## amorphous 68.4SiO2·15.1Li2O·10.5B2O3·5.9La2O3
r²SCAN+rVV10 results
remark: a learned potential made the glass
harmonic lattice specific heat CV at 500 K: 0.916 kJ/(kg K)
harmonic lattice specific heat CV at 600 K: 0.972 kJ/(kg K)

## amorphous Si18C82 (at.%, 2.931 g/cm3)
r²SCAN+rVV10 results
remark: a learned potential made the glass
harmonic lattice specific heat CV at 500 K: 1.13 kJ/(kg K)
harmonic lattice specific heat CV at 600 K: 1.25 kJ/(kg K)

## amorphous Sb20Te66Se14
r²SCAN+rVV10 results
remark: a learned potential made the glass
harmonic lattice specific heat CV at 500 K: 0.207 kJ/(kg K)
harmonic lattice specific heat CV at 600 K: 0.207 kJ/(kg K)

## amorphous Hf0.6Y0.22Al0.18O1.309N0.327
r²SCAN+rVV10 results
remark: a learned potential made the glass
harmonic lattice specific heat CV at 500 K: 0.372 kJ/(kg K)
harmonic lattice specific heat CV at 600 K: 0.385 kJ/(kg K)

## amorphous (SiO2)0.76(MgO)0.24
r²SCAN+rVV10 results
remark: a learned potential made the glass
harmonic lattice specific heat CV at 500 K: 0.993 kJ/(kg K)
harmonic lattice specific heat CV at 600 K: 1.05 kJ/(kg K)

## amorphous (Ga2O3)0.282(In2O3)0.244(SnO2)0.473
r²SCAN+rVV10 results
remark: a learned potential made the glass
harmonic lattice specific heat CV at 100 K: 0.172 kJ/(kg K)
harmonic lattice specific heat CV at 150 K: 0.254 kJ/(kg K)
harmonic lattice specific heat CV at 200 K: 0.317 kJ/(kg K)
harmonic lattice specific heat CV at 250 K: 0.365 kJ/(kg K)
harmonic lattice specific heat CV at 300 K: 0.400 kJ/(kg K)
harmonic lattice specific heat CV at 400 K: 0.445 kJ/(kg K)

## amorphous Ni46Co38B16
r2SCAN results
remark: a learned potential made the glass
harmonic lattice specific heat CV at 500 K: 0.463 kJ/(kg K)
harmonic lattice specific heat CV at 600 K: 0.470 kJ/(kg K)

## amorphous In11Ge19Se70
r²SCAN+rVV10 results
remark: a learned potential made the glass
harmonic lattice specific heat CV at 100 K: 0.212 kJ/(kg K)
harmonic lattice specific heat CV at 150 K: 0.252 kJ/(kg K)
harmonic lattice specific heat CV at 200 K: 0.272 kJ/(kg K)
harmonic lattice specific heat CV at 250 K: 0.283 kJ/(kg K)
harmonic lattice specific heat CV at 300 K: 0.289 kJ/(kg K)
harmonic lattice specific heat CV at 400 K: 0.296 kJ/(kg K)

## amorphous Ni64B36
r2SCAN results
remark: a learned potential made the glass
harmonic lattice specific heat CV at 500 K: 0.553 kJ/(kg K)
harmonic lattice specific heat CV at 600 K: 0.567 kJ/(kg K)

## amorphous In8Te20Se72
r²SCAN+rVV10 results
remark: a learned potential made the glass
harmonic lattice specific heat CV at 100 K: 0.208 kJ/(kg K)
harmonic lattice specific heat CV at 150 K: 0.238 kJ/(kg K)
harmonic lattice specific heat CV at 200 K: 0.251 kJ/(kg K)
harmonic lattice specific heat CV at 250 K: 0.258 kJ/(kg K)
harmonic lattice specific heat CV at 300 K: 0.262 kJ/(kg K)
harmonic lattice specific heat CV at 400 K: 0.267 kJ/(kg K)

## amorphous 46Ta2O5·54TiO2
r²SCAN+rVV10 results
remark: a learned potential made the glass
harmonic lattice specific heat CV at 100 K: 0.148 kJ/(kg K)
harmonic lattice specific heat CV at 150 K: 0.223 kJ/(kg K)
harmonic lattice specific heat CV at 200 K: 0.281 kJ/(kg K)
harmonic lattice specific heat CV at 250 K: 0.326 kJ/(kg K)
harmonic lattice specific heat CV at 300 K: 0.360 kJ/(kg K)
harmonic lattice specific heat CV at 400 K: 0.404 kJ/(kg K)

## amorphous Si11B80N9 (at.%, 1.850 g/cm3)
r²SCAN+rVV10 results
remark: a learned potential made the glass
harmonic lattice specific heat CV at 100 K: 0.234 kJ/(kg K)
harmonic lattice specific heat CV at 150 K: 0.461 kJ/(kg K)
harmonic lattice specific heat CV at 200 K: 0.686 kJ/(kg K)
harmonic lattice specific heat CV at 250 K: 0.886 kJ/(kg K)
harmonic lattice specific heat CV at 300 K: 1.05 kJ/(kg K)
harmonic lattice specific heat CV at 400 K: 1.31 kJ/(kg K)

## amorphous (Al2O3)0.905(HfO2)0.095
r²SCAN+rVV10 results
remark: a learned potential made the glass
harmonic lattice specific heat CV at 100 K: 0.196 kJ/(kg K)
harmonic lattice specific heat CV at 150 K: 0.349 kJ/(kg K)
harmonic lattice specific heat CV at 200 K: 0.487 kJ/(kg K)
harmonic lattice specific heat CV at 250 K: 0.601 kJ/(kg K)
harmonic lattice specific heat CV at 300 K: 0.692 kJ/(kg K)
harmonic lattice specific heat CV at 400 K: 0.816 kJ/(kg K)

## amorphous (SiO2)0.884(Al2O3)0.053(MgO)0.063
r²SCAN+rVV10 results
remark: a learned potential made the glass
harmonic lattice specific heat CV at 500 K: 0.979 kJ/(kg K)
harmonic lattice specific heat CV at 600 K: 1.04 kJ/(kg K)

## amorphous (SnO2)0.876(Al2O3)0.124
r²SCAN+rVV10 results
remark: a learned potential made the glass
harmonic lattice specific heat CV at 100 K: 0.158 kJ/(kg K)
harmonic lattice specific heat CV at 150 K: 0.245 kJ/(kg K)
harmonic lattice specific heat CV at 200 K: 0.315 kJ/(kg K)
harmonic lattice specific heat CV at 250 K: 0.369 kJ/(kg K)
harmonic lattice specific heat CV at 300 K: 0.409 kJ/(kg K)
harmonic lattice specific heat CV at 400 K: 0.462 kJ/(kg K)

## amorphous Co65B29Nb6
r2SCAN results
remark: a learned potential made the glass
harmonic lattice specific heat CV at 100 K: 0.208 kJ/(kg K)
harmonic lattice specific heat CV at 150 K: 0.306 kJ/(kg K)
harmonic lattice specific heat CV at 200 K: 0.370 kJ/(kg K)
harmonic lattice specific heat CV at 250 K: 0.412 kJ/(kg K)
harmonic lattice specific heat CV at 300 K: 0.440 kJ/(kg K)
harmonic lattice specific heat CV at 400 K: 0.474 kJ/(kg K)

## amorphous Co74Ta10Si16
r2SCAN results
remark: a learned potential made the glass; some cells are partly ordered
harmonic lattice specific heat CV at 100 K: 0.197 kJ/(kg K)
harmonic lattice specific heat CV at 150 K: 0.268 kJ/(kg K)
harmonic lattice specific heat CV at 200 K: 0.307 kJ/(kg K)
harmonic lattice specific heat CV at 250 K: 0.329 kJ/(kg K)
harmonic lattice specific heat CV at 300 K: 0.342 kJ/(kg K)
harmonic lattice specific heat CV at 400 K: 0.356 kJ/(kg K)

## amorphous Co56Zr15Si16B13
r2SCAN results
remark: a learned potential made the glass
harmonic lattice specific heat CV at 100 K: 0.215 kJ/(kg K)
harmonic lattice specific heat CV at 150 K: 0.303 kJ/(kg K)
harmonic lattice specific heat CV at 200 K: 0.356 kJ/(kg K)
harmonic lattice specific heat CV at 250 K: 0.389 kJ/(kg K)
harmonic lattice specific heat CV at 300 K: 0.411 kJ/(kg K)
harmonic lattice specific heat CV at 400 K: 0.436 kJ/(kg K)

## amorphous Fe73Al18Ta9
r2SCAN results
remark: a learned potential made the glass; some cells are partly ordered
harmonic lattice specific heat CV at 500 K: 0.386 kJ/(kg K)
harmonic lattice specific heat CV at 600 K: 0.390 kJ/(kg K)

## amorphous Ta87La7Hf6 oxide
r²SCAN+rVV10 results
remark: a learned potential made the glass
harmonic lattice specific heat CV at 100 K: 0.129 kJ/(kg K)
harmonic lattice specific heat CV at 150 K: 0.187 kJ/(kg K)
harmonic lattice specific heat CV at 200 K: 0.232 kJ/(kg K)
harmonic lattice specific heat CV at 250 K: 0.266 kJ/(kg K)
harmonic lattice specific heat CV at 300 K: 0.291 kJ/(kg K)
harmonic lattice specific heat CV at 400 K: 0.325 kJ/(kg K)

## amorphous Si56C31H7O6 at 2.171 g/cm³
r²SCAN+rVV10 results
remark: a learned potential made the glass
harmonic lattice specific heat CV at 500 K: 0.992 kJ/(kg K)
harmonic lattice specific heat CV at 600 K: 1.05 kJ/(kg K)

## amorphous Si81N12O7 at 2.475 g/cm³
r²SCAN+rVV10 results
remark: a learned potential made the glass
harmonic lattice specific heat CV at 100 K: 0.273 kJ/(kg K)
harmonic lattice specific heat CV at 150 K: 0.436 kJ/(kg K)
harmonic lattice specific heat CV at 200 K: 0.562 kJ/(kg K)
harmonic lattice specific heat CV at 250 K: 0.655 kJ/(kg K)
harmonic lattice specific heat CV at 300 K: 0.722 kJ/(kg K)
harmonic lattice specific heat CV at 400 K: 0.810 kJ/(kg K)

## amorphous Ga15Ge25Se60
r²SCAN+rVV10 results
remark: a learned potential made the glass
harmonic lattice specific heat CV at 100 K: 0.223 kJ/(kg K)
harmonic lattice specific heat CV at 150 K: 0.269 kJ/(kg K)
harmonic lattice specific heat CV at 200 K: 0.292 kJ/(kg K)
harmonic lattice specific heat CV at 250 K: 0.304 kJ/(kg K)
harmonic lattice specific heat CV at 300 K: 0.311 kJ/(kg K)
harmonic lattice specific heat CV at 400 K: 0.318 kJ/(kg K)

## amorphous Hf52Si32Sr16 oxide
r²SCAN+rVV10 results
remark: a learned potential made the glass
harmonic lattice specific heat CV at 500 K: 0.419 kJ/(kg K)
harmonic lattice specific heat CV at 600 K: 0.437 kJ/(kg K)

## amorphous Si74H20N6 at 2.265 g/cm³
r²SCAN+rVV10 results
remark: a learned potential made the glass
harmonic lattice specific heat CV at 100 K: 0.300 kJ/(kg K)
harmonic lattice specific heat CV at 150 K: 0.471 kJ/(kg K)
harmonic lattice specific heat CV at 200 K: 0.609 kJ/(kg K)
harmonic lattice specific heat CV at 250 K: 0.713 kJ/(kg K)
harmonic lattice specific heat CV at 300 K: 0.789 kJ/(kg K)
harmonic lattice specific heat CV at 400 K: 0.888 kJ/(kg K)

## amorphous Zr40Cu35Al15Ni10
r2SCAN results
remark: a learned potential made the glass
harmonic lattice specific heat CV at 100 K: 0.233 kJ/(kg K)
harmonic lattice specific heat CV at 150 K: 0.290 kJ/(kg K)
harmonic lattice specific heat CV at 200 K: 0.318 kJ/(kg K)
harmonic lattice specific heat CV at 250 K: 0.333 kJ/(kg K)
harmonic lattice specific heat CV at 300 K: 0.342 kJ/(kg K)
harmonic lattice specific heat CV at 400 K: 0.351 kJ/(kg K)

## amorphous 66.7SiO2·20B2O3·13.3P2O5
r²SCAN+rVV10 results
remark: a learned potential made the glass
harmonic lattice specific heat CV at 500 K: 1.02 kJ/(kg K)
harmonic lattice specific heat CV at 600 K: 1.09 kJ/(kg K)

## amorphous 67.5HfO2·32.5Al2O3
r²SCAN+rVV10 results
remark: a learned potential made the glass
harmonic lattice specific heat CV at 100 K: 0.132 kJ/(kg K)
harmonic lattice specific heat CV at 150 K: 0.209 kJ/(kg K)
harmonic lattice specific heat CV at 200 K: 0.275 kJ/(kg K)
harmonic lattice specific heat CV at 250 K: 0.327 kJ/(kg K)
harmonic lattice specific heat CV at 300 K: 0.367 kJ/(kg K)
harmonic lattice specific heat CV at 400 K: 0.419 kJ/(kg K)

## amorphous Al58Si22Sr20 oxide
r²SCAN+rVV10 results
remark: a learned potential made the glass
harmonic lattice specific heat CV at 500 K: 0.820 kJ/(kg K)
harmonic lattice specific heat CV at 600 K: 0.863 kJ/(kg K)

## amorphous Zr56Hf23La13Si8 oxide
r²SCAN+rVV10 results
remark: a learned potential made the glass
harmonic lattice specific heat CV at 100 K: 0.158 kJ/(kg K)
harmonic lattice specific heat CV at 150 K: 0.241 kJ/(kg K)
harmonic lattice specific heat CV at 200 K: 0.304 kJ/(kg K)
harmonic lattice specific heat CV at 250 K: 0.351 kJ/(kg K)
harmonic lattice specific heat CV at 300 K: 0.386 kJ/(kg K)
harmonic lattice specific heat CV at 400 K: 0.430 kJ/(kg K)

## amorphous Ge30Te20Se50 (at.%)
r²SCAN+rVV10 results
remark: a learned potential made the glass
harmonic lattice specific heat CV at 100 K: 0.201 kJ/(kg K)
harmonic lattice specific heat CV at 150 K: 0.239 kJ/(kg K)
harmonic lattice specific heat CV at 200 K: 0.257 kJ/(kg K)
harmonic lattice specific heat CV at 250 K: 0.267 kJ/(kg K)
harmonic lattice specific heat CV at 300 K: 0.273 kJ/(kg K)
harmonic lattice specific heat CV at 400 K: 0.279 kJ/(kg K)

## amorphous Fe51Co35Ta14
r2SCAN results
remark: a learned potential made the glass; some cells are partly ordered
harmonic lattice specific heat CV at 500 K: 0.324 kJ/(kg K)
harmonic lattice specific heat CV at 600 K: 0.327 kJ/(kg K)